Calculated properties

Formula  Case  Theory  Remark  Result
a-InGaO (In:Ga = 3:1)  O atom (bonded to 4 In; 4.00 Å from the defect) at an O vacancy (charge 0; the missing O was bonded to 1 In and 2 Ga; nearest metals Ga at 1.5 Å, In at 1.9 Å, Ga at 2.4 Å, Ga at 2.7 Å and Ga at 3.5 Å)  HSE06 on r2SCAN geometries  such values missed their lab check; a learned potential made the glass; the sign means little, as η is near 1  C_Q (e²qQ/h) of ¹⁷O -1.56 MHz
a-InGaZnO4 (low density, 4.75 g/cc)  O atom (bonded to 2 Ga and 1 Zn at 1.88 to 1.97 Å), defect-free, quenched sample 4  LAK on r2SCAN geometries  such values missed their lab check; a learned potential made the glass  C_Q (e²qQ/h) of ¹⁷O 3.93 MHz
amorphous InGaZnO_x (In/Ga/Zn molar ratio 1/4/1)  O atom (neighbours Ga at 1.85 Å (which has 4 O), Ga at 1.91 Å (5 O), Ga at 2.05 Å (5 O); 2.34 Å from the defect) at an O vacancy (charge +2; the missing O was bonded to 1 In and 2 Ga; nearest metals Ga at 2.1 Å, Ga at 2.3 Å, Ga at 2.5 Å, In at 2.9 Å and Ga at 2.9 Å)  DFT-r2SCAN  such values missed their lab check; a learned potential made the glass  C_Q (e²qQ/h) of ¹⁷O 5.71 MHz; quadrupolar asymmetry parameter ηQ 0.23
amorphous InGaZnO_x (In/Ga/Zn molar ratio 2/1/3)  O atom (bonded to 2 In, 1 Ga and 1 Zn; 2.84 Å from the defect) at an O vacancy holding two H (charge 0; as two H on metals; the missing O was bonded to 1 In and 2 Zn; nearest metals Zn at 2.2 Å, In at 2.2 Å, Zn at 2.4 Å, In at 2.9 Å and Zn at 3.2 Å)  HSE06 on r2SCAN geometries  such values missed their lab check; a learned potential made the glass  C_Q (e²qQ/h) of ¹⁷O -2.73 MHz
amorphous InGaZnO_x (In/Ga/Zn molar ratio 4/2/3)  O atom (bonded to 3 In and 1 Zn; to 2 In and 1 Zn without the defect; 2.94 Å from the defect) at an O vacancy holding one H (charge +1; as H on metal; the missing O was bonded to 3 In and 1 Zn; nearest metals In at 1.9 Å, Zn at 2.0 Å, In at 2.5 Å, In at 3.1 Å and Zn at 3.5 Å)  HSE06 on r2SCAN geometries  such values missed their lab check; a learned potential made the glass  C_Q (e²qQ/h) of ¹⁷O -2.26 MHz
amorphous In-Ga-Zn oxide (In:Ga:Zn = 3:1:2)  O atom (bonded to 3 In and 1 Ga; 3.84 Å from the defect) at interstitial H (charge -1; as H on metal; nearest metals Ga at 1.7 Å, In at 1.9 Å, Zn at 2.2 Å, Ga at 3.0 Å and In at 3.4 Å)  LAK on r2SCAN geometries  such values missed their lab check; a learned potential made the glass; the structure isn't a minimum in HSE06; usually not the lowest form at this charge  C_Q (e²qQ/h) of ¹⁷O -2.29 MHz
amorphous Ga2O3  O atom (bonded to 3 Ga; 2.81 Å from the defect) (the lower in coupling of 2 such) at interstitial H (charge -1; as H on metal; nearest metals Ga at 1.6 Å, Ga at 2.2 Å, Ga at 2.5 Å, Ga at 2.6 Å and Ga at 3.2 Å)  LAK on r2SCAN geometries  such values missed their lab check; a learned potential made the glass; usually not the lowest form at this charge; includes a lasting rearrangement of the glass  C_Q (e²qQ/h) of ¹⁷O 5.26 MHz
amorphous In-Zn oxide (In:Zn = 1:2)  O atom (bonded to 1 In and 2 Zn; 2.62 Å from the defect) at interstitial H (charge -1; as H on metal; nearest metals Zn at 1.6 Å, In at 1.9 Å, Zn at 2.7 Å, Zn at 2.8 Å and Zn at 2.8 Å)  DFT-r2SCAN  such values missed their lab check; a learned potential made the glass; the structure isn't a minimum in HSE06; usually not the lowest form at this charge; the sign means little, as η is near 1  C_Q (e²qQ/h) of ¹⁷O 4.01 MHz; quadrupolar asymmetry parameter ηQ 0.95
a-InGaO (In:Ga = 2:1)  O atom (bonded to 4 In at 2.20 to 2.27 Å), defect-free, quenched sample 1  LAK on r2SCAN geometries  such values missed their lab check; a learned potential made the glass  C_Q (e²qQ/h) of ¹⁷O 2.42 MHz
amorphous InGaZnO_x (In/Ga/Zn molar ratio 2/2/1)  O atom (bonded to 1 In, 1 Ga and 1 Zn at 1.85 to 2.02 Å), defect-free, quenched sample 1  HSE06 on r2SCAN geometries  such values missed their lab check; a learned potential made the glass  C_Q (e²qQ/h) of ¹⁷O 5.98 MHz
amorphous InGaZnO_x (In/Ga/Zn molar ratio 1/2/1)  O atom (bonded to 2 In and 2 Zn; 3.56 Å from the defect) at an O vacancy holding one H (charge -1; as H on metal; the missing O was bonded to 3 Ga; nearest metals In at 1.6 Å, Zn at 1.7 Å, In at 2.6 Å, Ga at 2.7 Å and Zn at 3.9 Å)  DFT-r2SCAN  such values missed their lab check; a learned potential made the glass; metals trap two of the electrons, and in HSE06 such forms are almost never as stable as charge +1  C_Q (e²qQ/h) of ¹⁷O 3.59 MHz; quadrupolar asymmetry parameter ηQ 0.09
amorphous InGaZnO_x (In/Ga/Zn molar ratio 4/1/1)  O atom (bonded to 2 In and 1 Ga; 3.31 Å from the defect) at an O vacancy holding one H (charge -1; as H on metal; the missing O was bonded to 4 In; nearest metals Ga at 1.7 Å, In at 1.7 Å, In at 1.8 Å, In at 3.2 Å and Zn at 3.6 Å)  DFT-r2SCAN  such values missed their lab check; a learned potential made the glass; it may ionize in a larger cell; metals trap two of the electrons, and in HSE06 such forms are almost never as stable as charge +1  C_Q (e²qQ/h) of ¹⁷O 4.19 MHz; quadrupolar asymmetry parameter ηQ 0.23